r2SCAN and r2SCAN+rVV10 predicts that SnInAgTe4 (I-4) has a refractive index for light polarized perpendicular to the c axis of 3.247 and a refractive index for light polarized along the c axis of 3.276.
r²SCAN predicts that sulvanite NbCu3Se4 (P-43m) has a maximum phonon frequency of 322 cm⁻¹, a maximum longitudinal phonon frequency at the Gamma point of 320 cm⁻¹, an average phonon frequency ⟨ω⟩ of 159 cm⁻¹, a Debye characteristic temperature from the first moment of the phonon spectrum of 305 K, a width of the largest phonon bandgap of 66 cm⁻¹ and a vibrational energy at 0 K of 29.5 meV/atom.
HSE06 + SOC predicts that free holes in C12H24CaCl2N6O7 (C2) has a Seebeck coefficient (1e+18 cm⁻³ doping, 300 K) of 725 μV/K, a Seebeck coefficient (1e+19 cm⁻³ doping, 300 K) of 526 μV/K, a Seebeck coefficient (1e+20 cm⁻³ doping, 300 K) of 326 μV/K and a Seebeck coefficient (1e+21 cm⁻³ doping, 300 K) of 115 μV/K.
r2SCAN + SOC gives electrons in Mg2CdZn2S5 (I-4m2) a Seebeck coefficient (1e+18 cm⁻³ doping, 900 K) of -451 μV/K, a Seebeck coefficient (1e+19 cm⁻³ doping, 900 K) of -257 μV/K and a Seebeck coefficient (1e+20 cm⁻³ doping, 900 K) of -95 μV/K.
r²SCAN gives AlLuSi (Cmcm) a Tc (μ* = 0.10) of 0.00 K and a Tc (μ* = 0.16) of 0.00 K.
r2SCAN+U and HSE06 gives Ni3CdCs4F12 (R-3m) an ε_inf of 2.40, a lattice contribution to the permittivity ε_latt of 4.04, a n of 1.55, a birefringence magnitude of 0.011, a below-bandgap Fresnel reflectance of 0.047 and an electronic dipole polarizability of 25.4 Å³ per formula unit.
HSE06 + SOC gives free holes in SnCdF6 (R-3) a Seebeck coefficient (1e+18 cm⁻³ doping, 900 K) of 867 μV/K, a Seebeck coefficient (1e+19 cm⁻³ doping, 900 K) of 668 μV/K, a Seebeck coefficient (1e+20 cm⁻³ doping, 900 K) of 470 μV/K and a Seebeck coefficient (1e+21 cm⁻³ doping, 900 K) of 271 μV/K.
r2SCAN+rVV10 gives C6H12N6O10Zn (P-1) a r.m.s. amplitude of vibration of zinc parallel to the a axis at 298 K of 0.145 Å, an rms displacement of Zn along the b axis at 298 K of 0.126 Å, a Zn c-axis RMS displacement at 298 K of 0.121 Å, a r.m.s. amplitude of vibration of carbon parallel to the a axis at 298 K of 0.136 Å, an rms displacement of C along the b axis at 298 K of 0.113 Å and a C c-axis RMS displacement at 298 K of 0.120 Å.
r2SCAN + SOC predicts that free holes in gamma-P3N5 has a Seebeck coefficient (1e+18 cm⁻³ doping, 300 K) of 649 μV/K, a Seebeck coefficient (1e+19 cm⁻³ doping, 300 K) of 451 μV/K, a Seebeck coefficient (1e+20 cm⁻³ doping, 300 K) of 256 μV/K and a Seebeck coefficient (1e+21 cm⁻³ doping, 300 K) of 84 μV/K.
r2SCAN+rVV10 gives ScAlTe3 (Ama2) a mean atomic volume of 33.4 Å³/atom.
r²SCAN predicts that the Ge(3d) photoemission peak of orthorhombic CdCu2GeS4 (reference: germanium, in space group 227) has a binding energy below the valence band edge of 30.53 eV, a core-level ΔEb of 1.17 eV, an initial-state term of the binding energy shift ΔEB of 1.01 eV and a final-state contribution to the core-level shift of 0.16 eV.
r2SCAN+U and HSE06 predicts that NiMg14CuO16 (P4/mmm) has a highest polar longitudinal optical phonon frequency of 706 cm⁻¹.
r²SCAN predicts that Cu2GaBS4 (I-4) (remark: signs depend on the cell's orientation) has a piezoelectric stress coefficient e14 of -0.10 C m⁻², a piezoelectric stress coefficient e15 of -0.01 C m⁻², a piezoelectric stress coefficient e31 of -0.09 C m⁻² and a piezoelectric stress coefficient e36 of 0.00 C m⁻².
r2SCAN+rVV10 predicts that CaSr5S6 (C2/m) (at T = 300 K) has a phonon frequency below which 50% of the heat is carried for a grain size of 100 nm of 76 cm⁻¹ and a phonon frequency below which 90% of the heat is carried for a grain size of 100 nm of 147 cm⁻¹.
r²SCAN predicts that ordered Sr0.5Ca0.5TiGeO5 (P21) has a mean force-constant self-term for Sr of 131 N/m, a mean force-constant self-term for Ca of 110 N/m, a mean force-constant self-term for Ti of 339 N/m, a mean force-constant self-term for Ge of 572 N/m and a mean force-constant self-term for O of 235 N/m.
r²SCAN gives MnSrPF (P4/nmm) (at T = 300 K) a phonon frequency below which 50% of the heat is carried for a grain size of 100 nm of 90 cm⁻¹ and a phonon frequency below which 90% of the heat is carried for a grain size of 100 nm of 188 cm⁻¹.